Simulation summary

Ge3Se2S [Amm2] / PET-MAD-S 1.6 (machine-learned potential) (remark: doubtful: it includes the strain energy of another functional's geometry) / ΔE_mix vs. Amm2 GeS and Amm2 GeSe: 6.860 meV per atom
W2Ru3Co3 [P-6m2], neutral W-on-Co antisite, 24-atom cell, from the pure elements / DFT (LDA) (remark: doubtful: it includes the strain energy of another functional's geometry) / formation energy E_f: 0.5 eV
Ba2LaRuO6 [R-3], Na_Ba center, 1 of 6 replaced / PBEsol+DMFT (remark: not the ground state) / largest screened d-shell local moment in the paramagnetic phase: 2.321 μ_B / largest instantaneous d-shell magnetic moment: 2.655 μ_B
Sc2IrRu3As4 [C222] / DFT (r2SCAN) / average bond length from Ir to its 4 closest atoms: 2.442 Å